Calculated properties

crystal; symmetry; theory; 5p orbital population per Cs atom (occupied states); band center ε_5p − EF of occupied Cs states [eV]
orthorhombic caesium; Cmcm, orthorhombic; DFT-r2SCAN; 6.0; -11.27